Relaxed structures from a DFT study of Sc on Si's site at the Si core of the Frank partial of vacancy type in SiC (P63mc)

They can include metastable forms and reference structures, such as a clean host or a free molecule. Learned potentials proposed many of the starting structures, and made any amorphous part.

The defect in the dipole's cell (C360ScSi359, charge -1), relaxed in r2SCAN:
720
Lattice="15.9459 -19.0004 0.0069 16.0182 19.0004 0.1043 0 0 12.3107" pbc="T T T"
C 14.185 -6.488 0.05
Si 15.972 -5.932 0.067
Si 21.177 -5.882 0.068
C 16.026 -4.06 0.105
C 21.25 -4.008 0.094
C 10.708 -3.706 0.068
Si 17.794 -3.442 0.111
Si 12.548 -3.335 0.104
C 8.989 2.866 0.12
Si 21.249 3.989 0.147
C 10.689 5.608 0.119
Si 7.119 5.756 0.069
C 16.013 5.928 0.124
C 21.276 5.851 0.106
Si 12.463 6.372 0.12
Si 17.772 6.57 0.116
C 7.127 7.666 0.067
C 12.478 8.245 0.098
C 17.772 8.463 0.091
Si 10.67 8.678 0.088
Si 15.995 9.078 0.091
C 10.691 10.542 0.067
C 17.873 -1.567 0.151
C 12.69 -1.51 0.188
Si 10.98 -0.869 0.237
Si 16.135 -0.937 0.162
Si 21.366 -0.919 0.15
C 16.126 0.928 0.194
Si 14.391 1.549 0.208
Si 19.541 1.548 0.223
C 14.295 3.408 0.163
C 19.493 3.421 0.157
Si 10.734 3.75 0.156
Si 16.034 4.055 0.154
C 11.043 0.919 0.295
C 21.276 0.915 0.305
Si 9.223 1.027 0.398
Si 6.355 0.234 1.223
C 4.493 -0.356 1.344
C 25.253 0.47 1.344
C 7.998 -3.315 1.406
C 2.631 -2.901 1.443
Si 4.457 -2.304 1.417
Si 0.787 0.323 1.423
C 16.782 -16.754 1.468
C 18.615 -14.202 1.519
C 13.232 -14.037 1.5
Si 15.03 -13.489 1.512
Si 20.404 -13.518 1.547
C 15.039 -11.57 1.542
C 9.73 -11.098 1.518
Si 13.284 -10.822 1.536
C 7.945 -8.385 1.501
Si 11.511 -8.146 1.538
C 6.166 -5.673 1.476
Si 7.97 -5.222 1.462
Si 24.24 -1.118 1.539
C 30.893 -0.307 1.536
Si 27.18 0.528 1.477
C 6.349 2.287 1.479
Si 2.663 2.878 1.468
C 20.397 -11.593 1.574
Si 18.605 -10.996 1.562
C 18.591 -9.097 1.581
C 13.261 -8.93 1.555
C 23.914 -8.668 1.6
Si 16.824 -8.457 1.577
Si 22.047 -8.319 1.597
C 16.826 -6.569 1.604
C 21.821 -6.536 1.613
C 11.514 -6.264 1.557
Si 18.596 -5.946 1.615
Sc 23.833 -5.896 1.597
Si 13.334 -5.832 1.592
C 18.643 -4.069 1.643
C 13.395 -3.982 1.639
C 23.868 -3.808 1.597
Si 20.401 -3.414 1.642
Si 9.817 -3.009 1.61
Si 25.521 -2.976 1.593
C 29.115 -2.934 1.565
C 27.365 2.522 1.561
Si 29.185 3.025 1.574
Si 8.038 3.312 1.632
Si 23.877 3.798 1.577
C 8.028 5.221 1.618
C 23.932 5.647 1.588
Si 25.753 6.003 1.601
Si 9.771 6.107 1.647
Si 20.416 6.508 1.643
C 9.789 7.994 1.628
Si 7.977 8.421 1.606
C 15.13 8.42 1.635
C 20.42 8.391 1.621
Si 23.995 8.724 1.608
Si 13.335 8.94 1.631
Si 18.658 9.077 1.625
C 13.331 10.839 1.608
C 18.646 10.976 1.606
Si 11.518 11.295 1.601
Si 22.203 11.417 1.602
Si 16.862 11.633 1.603
C 11.502 13.211 1.588
C 16.849 13.555 1.582
Si 13.22 14.083 1.58
Si 18.642 14.174 1.575
Si 14.972 16.753 1.553
Si 15.181 -3.419 1.65
C 15.277 -1.555 1.698
C 20.494 -1.548 1.683
Si 13.551 -0.916 1.725
Si 18.737 -0.942 1.694
Si 16.961 1.559 1.732
C 11.681 3.321 1.706
C 16.897 3.437 1.696
C 22.092 3.36 1.69
Si 13.413 3.988 1.697
Si 18.642 4.054 1.691
C 13.376 5.836 1.663
C 18.642 5.931 1.658
Si 15.128 6.535 1.659
C 9.949 -1.178 1.805
C 13.568 0.926 1.757
C 18.696 0.925 1.752
Si 11.829 1.507 1.808
Si 22.168 1.512 1.882
C 8.764 -0.066 2.046
C 7.282 -0.557 2.611
Si 24.473 1.27 2.83
Si 7.181 -2.507 2.9
Si 3.566 0.307 2.916
C 14.04 -16.692 3.003
Si 15.871 -16.099 3.012
C 15.912 -14.174 3.046
Si 12.38 -13.298 3.043
Si 8.846 -7.848 3.04
C 8.831 -5.948 3.018
Si 5.314 -4.946 3.006
C 5.347 -3.002 2.966
C 1.719 -0.324 2.952
C 28.061 -0.269 3.04
C 3.586 2.238 2.998
Si 5.404 2.911 3.026
Si 17.711 -13.557 3.062
C 17.713 -11.639 3.094
C 12.382 -11.384 3.07
Si 15.94 -10.97 3.087
Si 21.257 -10.892 3.129
Si 10.636 -10.569 3.06
C 15.929 -9.075 3.11
C 21.233 -9.022 3.148
C 10.598 -8.677 3.071
Si 14.173 -8.366 3.101
Si 19.459 -8.435 3.136
C 14.185 -6.488 3.129
Si 15.972 -5.932 3.149
Si 10.658 -5.57 3.095
C 10.708 -3.706 3.145
Si 23.003 -3.332 3.124
C 26.508 -3.34 3.136
Si 28.161 -2.339 3.103
C 23.158 -1.41 3.117
Si 29.957 0.354 3.071
C 24.696 3.092 3.095
Si 26.541 3.323 3.111
C 5.383 4.873 3.08
C 26.6 5.248 3.135
Si 7.119 5.756 3.141
Si 23.075 6.329 3.139
C 7.127 7.665 3.14
C 23.078 8.205 3.145
C 10.691 10.543 3.141
C 21.306 10.847 3.143
C 15.982 10.98 3.147
Si 14.181 11.552 3.143
Si 19.541 11.587 3.141
C 14.159 13.494 3.123
C 19.533 13.507 3.118
Si 15.934 14.187 3.117
C 15.908 16.117 3.095
Si 17.729 16.751 3.083
Si 24.836 -8.027 3.192
C 19.418 -6.551 3.183
Si 21.176 -5.883 3.162
Si 26.544 -5.277 3.164
C 16.026 -4.061 3.184
C 21.249 -4.008 3.174
Si 17.794 -3.442 3.188
Si 12.548 -3.335 3.182
C 17.873 -1.567 3.228
Si 16.135 -0.937 3.239
Si 21.365 -0.918 3.229
C 8.989 2.866 3.197
C 14.295 3.408 3.242
C 19.492 3.421 3.234
Si 10.734 3.75 3.231
Si 21.249 3.988 3.224
Si 16.034 4.055 3.231
C 10.689 5.608 3.192
C 16.013 5.928 3.202
C 21.276 5.851 3.184
Si 12.462 6.372 3.197
Si 17.772 6.57 3.194
C 12.478 8.245 3.174
C 17.772 8.463 3.169
Si 10.67 8.678 3.163
Si 21.323 8.956 3.156
Si 15.995 9.078 3.169
C 24.942 -6.211 3.34
C 12.691 -1.51 3.265
Si 10.98 -0.869 3.314
C 16.126 0.928 3.272
Si 14.391 1.549 3.286
Si 19.54 1.549 3.3
C 11.043 0.919 3.372
C 21.273 0.915 3.381
Si 9.223 1.027 3.475
Si 6.355 0.234 4.3
C 4.493 -0.356 4.421
C 25.261 0.461 4.424
C 16.782 -16.754 4.545
Si 7.97 -5.222 4.539
C 7.998 -3.315 4.483
C 2.631 -2.901 4.52
Si 4.458 -2.304 4.494
Si 0.788 0.323 4.501
Si 2.663 2.877 4.546
C 18.615 -14.203 4.597
C 13.231 -14.038 4.577
Si 15.029 -13.489 4.59
Si 20.404 -13.521 4.627
C 15.038 -11.571 4.62
C 9.73 -11.098 4.595
Si 18.603 -10.999 4.642
Si 13.283 -10.823 4.614
C 13.26 -8.93 4.633
C 7.945 -8.385 4.578
Si 11.511 -8.146 4.616
C 11.514 -6.264 4.634
C 6.166 -5.673 4.553
C 29.122 -2.932 4.647
Si 24.228 -1.105 4.616
C 30.895 -0.306 4.613
Si 27.185 0.528 4.556
C 6.349 2.286 4.556
C 27.365 2.522 4.639
Si 14.976 16.755 4.632
C 20.395 -11.598 4.657
C 18.585 -9.103 4.665
C 23.924 -8.756 4.691
Si 16.82 -8.458 4.659
Si 22.117 -8.308 4.673
C 16.816 -6.569 4.693
C 22.115 -6.441 4.686
Si 18.578 -5.938 4.708
Si 13.333 -5.831 4.67
Si 23.885 -5.709 4.71
C 18.638 -4.063 4.725
C 13.394 -3.982 4.717
C 23.841 -3.886 4.683
Si 15.18 -3.418 4.728
Si 20.396 -3.409 4.717
Si 9.816 -3.009 4.687
Si 25.498 -2.98 4.669
Si 29.186 3.025 4.651
Si 8.038 3.312 4.709
Si 23.877 3.798 4.654
C 8.028 5.221 4.694
C 23.932 5.647 4.666
C 13.374 5.839 4.742
C 18.642 5.931 4.736
Si 25.753 6.003 4.678
Si 9.779 6.101 4.725
Si 15.128 6.535 4.736
Si 20.416 6.508 4.721
C 9.8 7.981 4.706
Si 7.982 8.375 4.687
C 15.129 8.421 4.713
C 20.42 8.391 4.699
Si 23.995 8.724 4.686
Si 13.333 8.942 4.709
Si 18.658 9.077 4.703
C 13.33 10.839 4.687
C 18.647 10.976 4.684
Si 11.52 11.306 4.678
Si 22.204 11.417 4.679
Si 16.863 11.633 4.681
C 11.546 13.222 4.687
C 16.85 13.556 4.66
Si 13.24 14.088 4.668
Si 18.643 14.174 4.653
C 15.276 -1.554 4.776
C 20.49 -1.545 4.762
Si 13.55 -0.915 4.802
Si 18.733 -0.94 4.771
C 13.568 0.927 4.835
C 18.695 0.926 4.829
Si 16.96 1.56 4.81
C 11.68 3.322 4.783
C 16.896 3.437 4.774
C 22.092 3.359 4.768
Si 13.412 3.989 4.775
Si 18.642 4.054 4.769
C 9.949 -1.178 4.882
Si 11.829 1.508 4.886
Si 22.168 1.511 4.957
C 8.764 -0.067 5.124
C 7.282 -0.557 5.688
Si 24.479 1.272 5.908
C 5.348 -3.002 6.044
Si 7.181 -2.507 5.977
C 1.72 -0.324 6.03
Si 3.566 0.306 5.994
C 14.04 -16.692 6.081
Si 15.871 -16.099 6.09
C 15.911 -14.174 6.124
Si 17.71 -13.558 6.14
Si 12.38 -13.298 6.121
C 12.381 -11.384 6.148
Si 10.636 -10.569 6.137
C 10.597 -8.677 6.148
Si 8.846 -7.848 6.117
C 8.83 -5.948 6.096
Si 5.315 -4.946 6.084
C 28.062 -0.27 6.117
Si 29.959 0.354 6.149
C 3.586 2.237 6.076
Si 5.404 2.908 6.104
C 17.711 -11.641 6.172
Si 15.938 -10.971 6.166
Si 21.262 -10.885 6.2
C 15.926 -9.077 6.189
C 21.247 -8.999 6.209
Si 14.171 -8.366 6.18
Si 19.468 -8.436 6.205
Si 24.797 -8.03 6.225
C 14.181 -6.488 6.209
C 19.47 -6.548 6.23
Si 15.966 -5.93 6.229
Si 21.232 -5.869 6.228
Si 10.657 -5.57 6.173
Si 26.53 -5.27 6.214
C 10.707 -3.706 6.223
Si 22.988 -3.312 6.212
C 26.496 -3.337 6.207
Si 28.16 -2.338 6.177
C 23.154 -1.414 6.189
C 24.697 3.092 6.172
Si 26.542 3.323 6.188
C 5.383 4.868 6.158
C 26.6 5.248 6.213
Si 7.117 5.747 6.222
Si 23.075 6.329 6.217
C 7.125 7.651 6.221
C 23.078 8.205 6.223
C 17.772 8.463 6.247
Si 10.66 8.688 6.241
Si 21.323 8.956 6.233
Si 15.995 9.078 6.247
C 10.665 10.569 6.219
C 21.307 10.847 6.221
C 15.983 10.98 6.225
Si 14.183 11.553 6.22
Si 19.542 11.587 6.218
C 14.171 13.494 6.206
C 19.534 13.507 6.196
Si 15.942 14.188 6.198
C 15.911 16.118 6.173
Si 17.731 16.751 6.161
C 24.8 -6.163 6.252
C 16.024 -4.059 6.262
C 21.248 -4 6.25
Si 17.791 -3.437 6.267
Si 12.547 -3.335 6.259
C 17.871 -1.563 6.307
C 12.69 -1.51 6.343
Si 16.133 -0.935 6.317
Si 21.358 -0.915 6.306
C 16.125 0.93 6.35
C 8.989 2.866 6.274
C 14.295 3.409 6.319
C 19.493 3.421 6.312
Si 10.735 3.748 6.31
Si 21.249 3.988 6.302
Si 16.033 4.056 6.309
C 10.69 5.605 6.272
C 16.012 5.929 6.28
C 21.277 5.851 6.262
Si 12.459 6.377 6.275
Si 17.772 6.57 6.271
C 12.47 8.254 6.252
Si 10.98 -0.868 6.392
C 11.043 0.92 6.45
Si 14.39 1.55 6.364
Si 19.54 1.55 6.378
C 21.276 0.917 6.459
Si 9.223 1.027 6.553
Si 6.356 0.233 7.378
C 4.494 -0.356 7.499
C 25.258 0.461 7.501
C 16.782 -16.754 7.623
C 6.166 -5.673 7.631
Si 7.969 -5.222 7.617
C 7.998 -3.315 7.561
C 2.633 -2.9 7.598
Si 4.459 -2.304 7.572
Si 0.788 0.323 7.579
Si 27.185 0.528 7.633
C 6.35 2.284 7.634
Si 2.663 2.877 7.623
C 18.616 -14.203 7.674
C 13.231 -14.038 7.655
Si 15.029 -13.49 7.667
Si 20.405 -13.519 7.703
C 15.037 -11.572 7.698
C 20.397 -11.591 7.729
C 9.73 -11.098 7.673
Si 18.604 -10.998 7.717
Si 13.282 -10.823 7.691
C 18.591 -9.099 7.737
C 13.258 -8.931 7.71
Si 16.824 -8.458 7.733
C 7.945 -8.385 7.656
Si 11.509 -8.146 7.694
C 11.51 -6.264 7.712
Si 13.328 -5.831 7.747
Si 25.497 -2.977 7.747
C 29.117 -2.934 7.721
Si 24.227 -1.105 7.694
C 30.894 -0.306 7.691
C 27.364 2.521 7.717
Si 29.185 3.025 7.729
Si 23.877 3.798 7.732
C 23.932 5.647 7.743
C 11.511 13.216 7.743
C 16.857 13.555 7.737
Si 13.23 14.086 7.735
Si 18.647 14.174 7.731
Si 14.975 16.753 7.708
C 23.922 -8.749 7.756
Si 22.116 -8.304 7.752
C 16.834 -6.568 7.76
C 22.111 -6.437 7.766
Si 18.604 -5.938 7.77
Si 23.861 -5.701 7.755
C 18.64 -4.064 7.798
C 13.392 -3.982 7.794
C 23.836 -3.88 7.752
Si 15.178 -3.416 7.805
Si 20.394 -3.407 7.798
Si 9.816 -3.009 7.765
C 20.489 -1.544 7.839
Si 18.732 -0.938 7.85
Si 8.039 3.31 7.787
C 22.092 3.36 7.845
Si 18.643 4.054 7.847
C 8.03 5.218 7.774
C 13.373 5.841 7.819
C 18.643 5.931 7.814
Si 25.753 6.003 7.756
Si 9.778 6.101 7.802
Si 15.127 6.536 7.814
Si 20.416 6.508 7.799
C 9.798 7.984 7.784
Si 7.98 8.377 7.761
C 15.127 8.422 7.79
C 20.42 8.391 7.777
Si 23.995 8.724 7.763
Si 13.331 8.944 7.787
Si 18.659 9.077 7.781
C 13.325 10.842 7.763
C 18.648 10.975 7.761
Si 11.514 11.303 7.757
Si 22.204 11.417 7.757
Si 16.865 11.633 7.759
C 15.275 -1.552 7.854
Si 13.549 -0.915 7.88
C 13.568 0.927 7.913
C 18.696 0.928 7.907
Si 16.96 1.561 7.888
C 11.68 3.322 7.861
C 16.896 3.438 7.852
Si 13.411 3.991 7.853
C 9.95 -1.178 7.96
Si 11.829 1.508 7.964
Si 22.168 1.512 8.037
C 8.764 -0.066 8.202
C 7.282 -0.557 8.766
Si 24.479 1.272 8.988
C 5.348 -3.002 9.122
Si 7.181 -2.507 9.055
C 1.72 -0.324 9.108
Si 3.566 0.306 9.071
C 14.04 -16.692 9.159
Si 15.871 -16.099 9.168
C 15.911 -14.174 9.201
Si 17.71 -13.558 9.216
Si 12.38 -13.298 9.199
C 17.711 -11.641 9.247
C 12.381 -11.384 9.226
Si 15.938 -10.971 9.241
Si 10.636 -10.569 9.215
C 10.597 -8.677 9.226
Si 8.846 -7.848 9.195
C 8.83 -5.948 9.174
Si 5.315 -4.946 9.163
C 28.061 -0.27 9.194
Si 29.959 0.354 9.227
C 3.586 2.237 9.154
Si 5.404 2.908 9.181
C 24.697 3.093 9.249
C 5.383 4.868 9.234
C 15.911 16.118 9.249
Si 17.731 16.751 9.238
Si 21.262 -10.885 9.276
C 15.926 -9.077 9.262
C 21.247 -8.999 9.284
Si 14.171 -8.366 9.255
Si 19.468 -8.436 9.281
Si 24.797 -8.03 9.289
C 14.182 -6.488 9.28
C 19.471 -6.548 9.303
C 24.8 -6.163 9.256
Si 15.966 -5.93 9.297
Si 21.233 -5.869 9.312
Si 10.657 -5.57 9.251
Si 26.531 -5.27 9.286
C 16.024 -4.059 9.337
C 21.248 -4 9.328
C 10.707 -3.706 9.301
Si 17.791 -3.437 9.342
Si 12.547 -3.335 9.337
Si 22.988 -3.312 9.291
C 26.497 -3.337 9.281
Si 28.16 -2.338 9.254
C 23.154 -1.414 9.264
Si 26.542 3.324 9.266
C 26.6 5.248 9.29
C 10.69 5.605 9.349
Si 7.117 5.747 9.299
C 21.277 5.851 9.339
Si 23.075 6.329 9.294
Si 17.772 6.57 9.349
C 7.125 7.651 9.296
C 23.078 8.205 9.301
C 12.47 8.254 9.33
C 17.772 8.463 9.324
Si 10.66 8.688 9.321
Si 21.323 8.956 9.311
Si 15.995 9.078 9.324
C 10.665 10.569 9.299
C 21.307 10.847 9.299
C 15.983 10.98 9.301
Si 14.183 11.553 9.297
Si 19.542 11.587 9.296
C 14.172 13.494 9.271
C 19.534 13.507 9.275
Si 15.942 14.188 9.269
C 17.871 -1.563 9.383
C 12.69 -1.51 9.421
Si 16.133 -0.935 9.395
Si 21.359 -0.915 9.385
C 16.125 0.93 9.427
Si 14.39 1.55 9.441
C 8.989 2.866 9.353
C 14.295 3.409 9.396
C 19.493 3.421 9.39
Si 10.735 3.748 9.388
Si 21.249 3.989 9.38
Si 16.034 4.055 9.387
C 16.012 5.929 9.357
Si 12.459 6.377 9.353
Si 10.98 -0.868 9.47
C 11.043 0.92 9.528
C 21.276 0.917 9.538
Si 19.541 1.55 9.456
Si 9.223 1.027 9.632
Si 6.355 0.233 10.456
C 7.998 -3.315 10.639
Si 4.458 -2.304 10.65
C 4.493 -0.356 10.577
C 25.259 0.462 10.578
C 16.782 -16.754 10.701
C 13.231 -14.038 10.732
Si 15.029 -13.489 10.745
C 7.945 -8.385 10.734
C 6.166 -5.673 10.709
Si 7.969 -5.222 10.695
C 2.631 -2.901 10.676
Si 0.788 0.324 10.656
Si 27.184 0.529 10.711
C 6.349 2.286 10.712
Si 2.663 2.877 10.701
C 18.615 -14.203 10.752
Si 20.404 -13.52 10.778
C 15.038 -11.571 10.775
C 20.395 -11.597 10.802
C 9.73 -11.098 10.751
Si 18.603 -10.999 10.792
Si 13.284 -10.822 10.769
C 18.585 -9.102 10.808
C 13.261 -8.93 10.787
C 23.924 -8.756 10.821
Si 16.82 -8.458 10.806
Si 22.117 -8.308 10.831
Si 11.511 -8.146 10.771
C 16.816 -6.569 10.826
C 22.116 -6.441 10.848
C 11.514 -6.264 10.789
Si 18.578 -5.937 10.832
Si 13.333 -5.831 10.824
Si 23.887 -5.709 10.8
C 23.842 -3.886 10.821
Si 9.816 -3.009 10.843
Si 25.499 -2.98 10.825
C 29.122 -2.932 10.795
Si 24.227 -1.106 10.773
C 30.895 -0.305 10.769
C 27.365 2.522 10.795
Si 29.186 3.025 10.807
Si 23.877 3.799 10.81
C 23.932 5.648 10.821
Si 25.753 6.003 10.834
Si 7.982 8.375 10.835
Si 23.995 8.724 10.841
C 13.33 10.839 10.838
C 18.647 10.976 10.839
Si 11.52 11.307 10.835
Si 22.204 11.417 10.835
Si 16.863 11.633 10.836
C 11.547 13.222 10.8
C 16.85 13.556 10.815
Si 13.241 14.088 10.802
Si 18.643 14.174 10.809
Si 14.976 16.755 10.785
C 18.639 -4.063 10.872
C 13.394 -3.982 10.871
Si 15.18 -3.418 10.883
Si 20.397 -3.409 10.878
C 15.276 -1.554 10.932
C 20.49 -1.545 10.916
Si 18.733 -0.94 10.928
Si 8.038 3.312 10.866
C 11.68 3.322 10.94
C 16.897 3.437 10.929
C 22.092 3.36 10.923
Si 13.412 3.989 10.93
Si 18.643 4.054 10.924
C 8.028 5.221 10.853
C 13.374 5.839 10.895
C 18.642 5.931 10.891
Si 9.779 6.101 10.88
Si 15.128 6.535 10.892
Si 20.416 6.508 10.876
C 9.8 7.981 10.862
C 15.128 8.421 10.867
C 20.42 8.391 10.854
Si 13.333 8.942 10.865
Si 18.658 9.077 10.858
C 9.949 -1.178 11.038
Si 13.55 -0.915 10.958
C 13.568 0.927 10.99
C 18.696 0.926 10.985
Si 11.829 1.508 11.042
Si 16.96 1.56 10.966
Si 22.169 1.513 11.116
C 8.764 -0.066 11.279
C 7.282 -0.557 11.844
Si 7.181 -2.507 12.133
Si 3.566 0.307 12.149
Si 24.476 1.274 12.066
C 14.04 -16.692 12.236
Si 15.871 -16.099 12.245
C 24.947 -6.212 12.165
Si 5.314 -4.946 12.24
C 5.347 -3.002 12.2
C 1.719 -0.324 12.185
C 3.586 2.238 12.231
C 15.912 -14.173 12.279
Si 17.711 -13.557 12.295
Si 12.381 -13.298 12.276
C 17.713 -11.639 12.326
C 12.382 -11.383 12.303
Si 15.94 -10.97 12.319
Si 21.257 -10.891 12.348
Si 10.636 -10.569 12.293
C 15.929 -9.075 12.341
C 21.233 -9.02 12.346
C 10.598 -8.676 12.304
Si 14.173 -8.366 12.334
Si 24.837 -8.028 12.321
Si 8.846 -7.848 12.273
C 8.831 -5.948 12.252
Si 10.658 -5.57 12.328
Si 26.546 -5.277 12.336
Si 28.161 -2.339 12.329
C 23.16 -1.412 12.335
C 28.061 -0.269 12.271
Si 29.957 0.354 12.305
Si 5.404 2.911 12.259
C 24.698 3.095 12.325
Si 26.542 3.324 12.344
C 5.383 4.873 12.312
C 15.908 16.117 12.328
Si 17.729 16.751 12.316
Si 19.459 -8.434 12.351
C 19.419 -6.551 12.35
Si 23.004 -3.331 12.38
C 26.508 -3.339 12.353
C 26.601 5.249 12.368
Si 23.075 6.329 12.372
C 23.078 8.205 12.379
Si 21.323 8.956 12.389
C 21.306 10.847 12.376
C 15.982 10.98 12.379
Si 14.181 11.552 12.374
Si 19.541 11.587 12.374
C 14.159 13.494 12.354
C 19.532 13.507 12.352
Si 15.934 14.187 12.351
